[HSE06] diamond-cubic germanium, Pt at a substitutional site (Pt(Ge)), at the measured lattice, charge +1, spin 1/2, about C3v symmetry, nucleus: Ge with 4 Ge at 2.45 to 2.46 Å, 6.21 Å from the atom with the most spin, mean of 3 alike (remark: sensitive to the k-mesh; the isotropic part lacks core polarization): ⁷³Ge isotropic HF parameter a = -9.79 MHz, uniaxial part (A∥ − A_iso)/2 of the Ge-73 hyperfine tensor = -0.91 MHz
[HSE06] zinc blende SiGe, Cr incorporated on the Si sublattice (Cr(Si)), an ordered alloy, charge -1, spin 3/2, about C3v symmetry, nucleus: Ge with 3 Si at 2.37 to 2.40 Å and 1 Cr at 2.46 Å, 2.46 Å from the atom with the most spin, mean of 3 alike (remark: may be spin-contaminated; the isotropic part lacks core polarization): ⁷³Ge isotropic HF parameter a = 30.3 MHz, uniaxial part (A∥ − A_iso)/2 of the Ge-73 hyperfine tensor = 2.60 MHz
[PBEsol on HSE06 geometries] quartz-type germanium dioxide, Y incorporated on the Ge sublattice next to F incorporated on the O sublattice (Y(Ge)–F(O)), charge +1, spin 1/2, about C1 symmetry, nucleus: Ge with 4 O at 1.73 to 1.74 Å, 3.6 Å from the atom with the most spin (remark: the isotropic part lacks core polarization): ⁷³Ge isotropic HF parameter a = 1.08 MHz, uniaxial part (A∥ − A_iso)/2 of the Ge-73 hyperfine tensor = -0.07 MHz
[HSE06] cubic Y2O3 [Ia-3], Ge on Y's site next to a vacancy of O, charge -2, spin 1/2, on the Y site with 6 O at a mean 2.28 Å, about C1 symmetry, nucleus: Ge with 1 O at 1.93 Å and 1 Y at 2.94 Å, part of the defect and with the most spin (remark: the isotropic part lacks core polarization): ⁷³Ge isotropic HF parameter a = -90.2 MHz, uniaxial part (A∥ − A_iso)/2 of the Ge-73 hyperfine tensor = -29.8 MHz